First-principles data

1. Ti2HfTe6 (P-31m), (0001) in-plane biaxial strain of -2.4%: TM (remark: doubtful: the average over energy may be far from the value at the Fermi level itself, and can even change the other way) average DOS within approximately ±0.2 eV of the Fermi level 0.455 states/eV per atom
2. Fe5ZrB2 (Immm), FM: r2SCAN meta-GGA magnetic moment per atom 1.36 μB/atom
3. Mo2InGaO8 (Imm2), +4.5% shear strain between [001] and [010]: r2SCAN meta-GGA magnetic moment per atom 0.17 μB/atom
4. Ca2CdAsBi (Cmc21): DFT-LDA (remark: doubtful: it includes the strain energy of another functional's geometry) ΔE_f -0.86 eV per atom
5. Sn5S3Se6Te (P3m1), on the lattice of Pt5S3Se6Te: HSE06 hybrid DFT calculated energy band gap 0.00 eV
6. CuTi3 (Pm-3m), +1% biaxial strain parallel to (110), zero out-of-plane strain: DFT (PBEsol) average DOS within approximately ±0.2 eV of the Fermi level 1.705 states/eV per atom, mean Fermi velocity ⟨v_F⟩ 1.603 10⁵ m/s, strain energy 2.127 meV atom⁻¹
7. CrMgRbF6 (P312): DFT (PBEsol) lattice constant a 5.225 Å, unit cell dimension c 6.047 Å, theoretical density 3.203 g/cm^3, mean nearest-neighbour distance 2.021 Å
8. Pt2ZrS3Se3 (P3m1): rev-vdW-DF2 ΔE_f -0.78 eV per atom
9. Pd9CoHf2 (P4/mmm): DFT (PBEsol) ΔE_f -0.58 eV per atom
10. Al3In3As4P2 (Cm): DFT (PBEsol) average electron effective mass 0.09 mₑ
11. NiRbCsH4 (I-4m2): mBJ calculated energy band gap 2.30 eV
12. C8H26Al2N4 (P-1), at 3 GPa: r2SCAN+D3(BJ) (remark: doubtful) directional harmonic mean hole mass ⟨1/m_h*⟩⁻¹ 3.180 mₑ